Calculated properties

crystal & functional & remark & log10 k_fwd (s⁻¹ per site, unit coverages) at 200 °C & log10 k_fwd (s⁻¹ per site, unit coverages) at 300 °C & log10 k_fwd (s⁻¹ per site, unit coverages) at 400 °C & log10 of the backward rate constant in site⁻¹ s⁻¹ at 300 °C and unit coverages \\
\hline
reaction HCl* + O* → OH* + Cl* on Mo(110) & harmonic transition-state theory on optB88-vdW//rev-vdW-DF2 & the same calculation in rev-vdW-DF2 missed its lab check on barriers; no saddle, as the path falls straight to the products & 13.0 & 13.0 & 12.9 & 3.6 \\